Simulation summary

DFT (r2SCAN) run on C-type yttrium sesquioxide, N_O–F_O, charge 0, atom: Y with 1 N at 2.20 Å, 4 O at 2.20 to 2.38 Å and 1 F at 2.52 Å, 2.2 Å from the defect finished: ground-state partial charge on yttrium from Bader analysis = 2.15 e, change in Y Bader charge relative to the perfect crystal = -0.05 e
DFT (r2SCAN) run on V₂N (divanadium nitride) (P3̄1m), Y_V center finished: Y Bader charge = 1.40 e, magnetic moment on the Y atom = 0 μ_B, relaxation volume ΔV_rel = 11.6 Å³, nearest Y–N separation = 2.17 Å, nearest Y–V separation = 2.80 Å